First-principles data

4H-carborundum, substitutional Sc impurity at the Si site next to a substitutional O impurity at the C site (Sc$_\text{Si}$–O$_\text{C}$), 4H polytype, charge 0, spin 1/2, on the hexagonal site of C and the quasi-cubic site of Si, about C1 symmetry, nucleus: Si with 3 C at 1.86 to 1.87 Å, with the most spin by r2SCAN on HSE06 geometries (remark: the isotropic part lacks core polarization) => isotropic ²⁹Si hyperfine parameter A$_{iso}$ -388 MHz, anisotropic ²⁹Si hyperfine constant b (A∥ = a + 2b) -59.9 MHz